Simulation summary

crystal, space group, functional, net magnetic moment [μB/atom]
Na2BiSbO6, R3, r2SCAN, 0.0